| Compound | Space group | System | Functional | Remark | Result |
|---|---|---|---|---|---|
| Nb3MoWAl | Cm | - | PET-OMat-S (machine-learned potential) | - | arithmetic mean of the Voigt and Reuss shear moduli 56.74 GPa; aggregate Young's modulus Y (VRH) 154.2 GPa; highest Γ-point phonon frequency of the simulation cell 314.4 cm⁻¹; mixing energy relative to Mo4WAl and Nb4WAl in the C2/m structure 13.11 meV per atom; polycrystalline Poisson's ratio ν (Hill average) 0.359; aggregate compressional wave velocity VP 5.220 km s⁻¹ |
| RuGa2Al6 | P31m | neutral Al-on-Ga antisite, 27-atom cell | DFT (PBEsol) | - | mean density of states in a window of roughly ±0.4 eV centred on EF 0.297 states/eV per atom |
| ScAgZn2 | Fm-3m | Hf_Sc, 1 in 8 | SOGGA11 | - | substitutional energy 0.8 eV |
| Ti4IrAu | P4/mmm | - | DFT (PBEsol) | - | mean density of states in a window of roughly ±0.4 eV centred on EF 0.608 states/eV per atom |
| Hg2Mg3STe2Se2 | Pm | - | DFT (r2SCAN) | - | density ρ 5.181 g/cm³; ⟨dNN⟩ 2.615 Å; unit cell dimension a 7.570 Å; b-axis length 4.387 Å; unit-cell parameter c 17.91 Å; β (conventional cell) 97.82 degrees |
| skutterudite EuFe4Sb12 | - | Fe_Sb[0], 34-atom cell | DFT (PBEsol) | not the ground state; doubtful | largest atomic shift in the host crystal 0.307 Å |
| MgTiCu4In2 | P4/mmm | - | GAM | - | mean density of states in a window of roughly ±0.4 eV centred on EF 0.369 states/eV per atom |
| BaSrMgSi2O7 | P2_1 | - | DFT (PBEsol) | - | volume 14 Å³ per atom |
| BaPt2Sb2 | C2/m | - | HSE03 | - | mean density of states in a window of roughly ±0.4 eV centred on EF 0.447 states/eV per atom |
| Ge3Si11 | Cm | - | hybrid DFT (HSE06) | - | calculated largest energy gap near the Fermi level 1.127 eV; calculated electronic gap between occupied and empty levels 1.127 eV |
| SrZn2 | P6/mmm | - | PET-OMAD-S (machine-learned potential) | - | ΔHf -0.2 eV per atom |
| γ′-Ni3Al | Pm-3m | (311) surface, 5.3 Å film | DFT (PBEsol) | - | E_vac − EF 4.6 eV |